4H-silicon carbide, Ru(i), 4H polytype, charge +1, spin 1/2, about Cs symmetry, nucleus: Si with 4 C at 1.84 to 1.88 Å, 4.01 Å from the atom with the most spin by DFT-HSE06 (remark: the isotropic part lacks core polarization) → isotropic ²⁹Si hyperfine coupling a -68.2 MHz, axial ²⁹Si hyperfine coupling b (A∥ = a + 2b) -5.92 MHz
diamond cubic silicon (Fd-3m, no. 227), F(i)-S(Si) associate, charge 0, spin 1/2, about Cs symmetry, nucleus: Si with 4 Si at 2.36 to 2.37 Å, 8.06 Å from the atom with the most spin by DD-PBE0 on HSE06 geometries (remark: probably depends on the cell's size; sensitive to the k-mesh; the isotropic part lacks core polarization) → isotropic ²⁹Si hyperfine coupling a -19.3 MHz, axial ²⁹Si hyperfine coupling b (A∥ = a + 2b) -0.28 MHz